Calculated properties

PBEsol run on Fe2PtPd (Pmmm), (110) surface plane, slab thickness = 4.3 Å finished: work function = 4.99 eV
PBE run on LaFe2P2 (I4/mmm), (101) surface plane, slab thickness = 3.6 Å (remark: doubtful) finished: work function = 4.39 eV
PW91 run on titanium monosilicide (TiSi), film with its surfaces parallel to the (010) planes, film thickness ~13 Å finished: work function = 3.58 eV
PBEsol run on Nb2W3 (Fmmm), (010) surface, 6.8 Å film finished: work function = 4.83 eV
LDA run on Pt2GeSi (P21/m), (010) surface, 5.5 Å film finished: work function = 5.03 eV
PBEsol run on L11 NiCu, (11-20) surface plane, slab thickness = 3.7 Å finished: work function = 4.63 eV
PBEsol run on RhCu2 (I4/mmm), (001) surface plane, slab thickness = 10.9 Å finished: work function = 4.35 eV
optB88-vdW run on TiVSi4 (Amm2), (010) surface, 3.5 Å film finished: work function = 4.80 eV